[LAK] orthorhombic ordered W0.5Mo0.5 [Cmmm], +1.5% equibiaxial strain in (010), other strain components zero: density of states within about 0.2 eV of the Fermi level = 0.444 states/eV per atom, mean Fermi velocity = 7.789 10⁵ m/s, mean in-plane stress, positive in tension = 8.788 GPa
[optB88-vdW] hexagonal TiMoGe2 [P-6m2], +0.8% isotropic strain within the (0001) plane: density of states within about 0.2 eV of the Fermi level = 0.695 states/eV per atom, mean Fermi velocity = 3.270 10⁵ m/s, energy relative to the unstrained cell = 0.886 meV/atom, mean in-plane stress, positive in tension = 0.824 GPa
[PBEsol] tetragonal FeSbAsS [P4/nmm]: density of states within about 0.2 eV of the Fermi level = 0.619 states/eV per atom, spin polarisation near the Fermi level = -36.37 %, largest spin moment on one atom = 2.217 μB
[LDA] hexagonal MoReSe4 [P-6m2], at a pressure of 3 GPa: density of states within about 0.2 eV of the Fermi level = 0.497 states/eV per atom
[PBE] ZnCu2O3, two-dimensional crystal: density of states within about 0.2 eV of the Fermi level = 0.341 states/eV per atom
[LDA] cubic Nb4GeC3 [P-43m]: density of states within about 0.2 eV of the Fermi level = 0.473 states/eV per atom, elastic constant C11 = 231.7 GPa, elastic constant C12 = 147.3 GPa, elastic constant C44 = -12.66 GPa
[rSCAN] TiTaNbN3 [Imm2], +3.6% biaxial strain in the (010) plane: density of states within about 0.2 eV of the Fermi level = 0.313 states/eV per atom
[LDA] AuGaPAs [Pmm2]: density of states within about 0.2 eV of the Fermi level = 0.353 states/eV per atom, mean Fermi velocity = 6.887 10⁵ m/s